Calculations on dhcp Pd (P6₃/mmc) with DFT (r2SCAN) yield a formation enthalpy of 0.01 eV/atom.